Simulation summary

## NaSrCaSiO4F (space group P21/c), (101) surface
DFT-r2SCAN results
surface energy per unit area: 0.84 J m⁻²

## Ruddlesden-Popper FeO4Sr2(110) slab
DFT-r2SCAN results
surface energy per unit area: 0.82 J m⁻²

## tetragonal Ca2GaN4P(211) slab (space group I-4)
DFT-r2SCAN results
remark: may be polar
surface energy per unit area: 1.56 J m⁻²

## CsVO2Cl2 (space group Pnma), (101) surface
r²SCAN+rVV10 results
surface energy per unit area: 0.22 J m⁻²

## orthorhombic RhSbTe(100) slab (space group Pnma)
DFT-r2SCAN results
surface energy per unit area: 0.62 J m⁻²

## hexagonal Na3S16Sc8Zr3(10-12) slab (space group P63/mmc)
DFT-r2SCAN results
remark: perhaps lowered by a distortion
surface energy per unit area: 0.74 J m⁻²

## hexagonal Ga2Mo(10-10) slab (space group P6222)
DFT-r2SCAN results
surface energy per unit area: 1.32 J m⁻²

## tetragonal AgBaCuSe4Si(101) slab (space group I-4)
DFT-r2SCAN results
remark: perhaps lowered by a distortion
surface energy per unit area: 0.42 J m⁻²

## trigonal Cd5HgTe6(10-10) slab (space group P31m)
r²SCAN+rVV10 results
surface energy per unit area: 0.31 J m⁻²

## Cu3PTe4 (space group I-42m), (001) surface
r²SCAN+rVV10 results
surface energy per unit area: 0.49 J m⁻²

## orthorhombic CaO3Ta(011) slab (space group Pnma)
DFT-r2SCAN results
surface energy per unit area: 1.05 J m⁻²

## tetragonal COZr2(100) slab (space group I41/amd)
DFT-r2SCAN results
surface energy per unit area: 1.54 J m⁻²

## orthorhombic Na2PPt8(010) slab (space group Amm2)
DFT-r2SCAN results
surface energy per unit area: 1.35 J m⁻²

## orthorhombic GdLuO3(001) slab (space group Pnma)
DFT-r2SCAN results
surface energy per unit area: 1.34 J m⁻²

## HfNiCu2 (space group Pmmn), (001) surface, no spin
DFT-r2SCAN results
surface energy per unit area: 1.90 J m⁻²

## rhombohedral Bi13O24Tm3(01-12) slab (space group R3)
DFT-r2SCAN results
surface energy per unit area: 0.56 J m⁻²

## rhombohedral IrOsY(10-11) slab (space group R-3m)
DFT-r2SCAN results
surface energy per unit area: 2.28 J m⁻²

## cubic Li3Ni2Zn8(310) slab (space group I-43m), no spin
DFT-r2SCAN results
surface energy per unit area: 1.16 J m⁻²

## 2H-Te2V(0001) slab
r²SCAN+rVV10 results
surface energy per unit area: 0.18 J m⁻²

## hexagonal BePTb(0001) slab (space group P63/mmc)
DFT-r2SCAN results
surface energy per unit area: 1.52 J m⁻²

## V8O15 (space group P-1), (-111) surface
DFT-r2SCAN results
surface energy per unit area: 0.98 J m⁻²

## rhombohedral Sc2SiTe(10-17) slab (space group R-3m)
DFT-r2SCAN results
surface energy per unit area: 0.81 J m⁻²

## hexagonal Te3TlW3(32-50) slab (space group P63/m)
r²SCAN+rVV10 results
surface energy per unit area: 0.32 J m⁻²

## cubic Al3GeNi4(211) slab (space group Im-3m), no spin
DFT (LDA) results
surface energy per unit area: 1.82 J m⁻²